| crystal | case | functional | remark | 0 K thermochemical threshold energy [eV] |
|---|---|---|---|---|
| gas-phase dissociative electron attachment e⁻ + BMe2(NiPr2) → BMe2 + NiPr2⁻ | - | ωB97M-V//ωB97X-D3(BJ) | not checked against measurements | 4.42 |
| the gas-phase dissociative ionization e⁻ + WF6(thf) → WF5(thf) + F⁺ + 2 e⁻ | thf: tetrahydrofuran | PBE0-D3(BJ)//ωB97X-D3(BJ) | not checked against measurements | 21.13 |
| the gas-phase dissociative electron attachment e⁻ + AlCl3(NMe3) → AlCl3⁻ + NMe3 | - | CCSD(T)//ωB97X-D3(BJ) | not checked against measurements | 0.60 |
| gas-phase ion-pair formation e⁻ + Ti(NHMe)(NMe2)3 → Ti(NMe2)3⁺ + NHMe⁻ + e⁻ | - | ωB97M-V//ωB97X-D3(BJ) | not checked against measurements | 8.83 |
| gas-phase dissociative ionization e⁻ + WO2(NEt2)2 → WO(NEt2)2⁺ + O + 2 e⁻ | - | B2GP-PLYP-D3(BJ)//ωB97X-D3(BJ) | not checked against measurements | 13.37 |
| gas-phase ion-pair formation e⁻ + SiCl3(hfac) → SiCl2(hfac)⁺ + Cl⁻ + e⁻ | hfac: hexafluoroacetylacetonato | PBE0-D3(BJ)//ωB97X-D3(BJ) | not checked against measurements | 6.50 |
| the gas-phase ion-pair formation e⁻ + Co(CO)2(NO)(py) → Co(CO)2(py)⁺ + NO⁻ + e⁻ | py: pyridine | ωB97M-V//ωB97X-D3(BJ) | not checked against measurements; spin-contaminated | 7.04 |
| electron-impact fragmentation of Mn(CF3)(CO)5 gas into the anion Mn(CF3)(CO)4⁻ and the cation CO⁺ | - | PBE0-D3(BJ)//ωB97X-D3(BJ) | not checked against measurements | 12.92 |
| gas-phase ion-pair formation e⁻ + MnCp(CO)(SMe2) → Mn(CO)(SMe2)⁺ + Cp⁻ + e⁻ | - | B2GP-PLYP-D3(BJ)//ωB97X-D3(BJ) | not checked against measurements; spin-contaminated | 7.08 |
| gas-phase dissociative ionization e⁻ + LaCl3(SMe2) → LaCl3 + Me2S⁺ + 2 e⁻ | - | CCSD(T)//ωB97X-D3(BJ) | not checked against measurements | 9.73 |
| gas-phase dissociative electron attachment e⁻ + CoCp(C2Me2) → CoCp⁻ + MeC≡CMe | C2Me2: 2-butyne | B2GP-PLYP-D3(BJ)//ωB97X-D3(BJ) | not checked against measurements; a ground state's spin is unsure; spin-contaminated; a structure keeps a stray imaginary mode | 0.82 |
| gas-phase dissociative ionization e⁻ + BCl2(OPh) → BCl(OPh) + Cl⁺ + 2 e⁻ | - | CCSD(T)//ωB97X-D3(BJ) | not checked against measurements | 18.03 |
| gas-phase EI fragmentation pathway GeCl3(O2CH) + e⁻ → [GeCl3]⁺ + O2CH + 2e⁻ | - | CCSD(T)//ωB97X-D3(BJ) | not checked against measurements | 12.49 |
| gas-phase dissociative ionization e⁻ + Mg(NH2)(NEt2) → Mg(NH2)⁺ + NEt2 + 2 e⁻ | - | CCSD(T)//ωB97X-D3(BJ) | not checked against measurements | 10.22 |
| gas-phase dissociative ionization e⁻ + Te(OH)(OtBu) → Te(OtBu)⁺ + OH + 2 e⁻ | - | CCSD(T)//ωB97X-D3(BJ) | not checked against measurements | 10.85 |
| gas-phase dissociative ionization e⁻ + ZrCl3(hmds) → ZrCl2(hmds)⁺ (rearranged) + Cl + 2 e⁻ | hmds: bis(trimethylsilyl)amido | r2SCAN-D4//ωB97X-D3(BJ) | not checked against measurements | 10.58 |
| gas-phase dissociative electron attachment e⁻ + AsH(NEt2)2 → As(NEt2)2⁻ + H | - | B2GP-PLYP-D3(BJ)//ωB97X-D3(BJ) | not checked against measurements | 1.94 |
| the gas-phase ion-pair formation e⁻ + SiCl2(NMe2)2 → SiCl2(NMe2)⁻ + NMe2⁺ (rearranged) + e⁻ | - | CCSD(T)//ωB97X-D3(BJ) | not checked against measurements | 7.71 |
| the gas-phase ion-pair formation e⁻ + MnEt(CO)5 → MnEt(CO)4⁻ (rearranged) + CO⁺ + e⁻ | - | ωB97M-V//ωB97X-D3(BJ) | not checked against measurements; far from the other functionals | 13.80 |
| gas-phase dissociative ionization e⁻ + WCl5(NMe3) → WCl5 + NMe3⁺ + 2 e⁻ | - | PBE0-D3(BJ)//ωB97X-D3(BJ) | not checked against measurements | 8.60 |
| gas-phase dissociative electron attachment e⁻ + TeMe(NEt2) → TeMe⁻ + NEt2 | - | PBE0-D3(BJ)//ωB97X-D3(BJ) | not checked against measurements | -0.01 |
| gas-phase dissociative ionization e⁻ + NiMe2(tmeda) → NiMe2⁺ + tmeda + 2 e⁻ | tmeda: tetramethylethylenediamine | ωB97M-V//ωB97X-D3(BJ) | not checked against measurements | 9.43 |
| electron-impact fragmentation of Cr(CO)4(PH3) gas into the anion Cr(CO)4⁻ and the cation PH3⁺ | - | PBE0-D3(BJ)//ωB97X-D3(BJ) | not checked against measurements | 9.36 |
| gas-phase dissociative electron attachment e⁻ + SiPhF3 → SiPhF2 + F⁻ | - | CCSD(T)//ωB97X-D3(BJ) | not checked against measurements | 3.72 |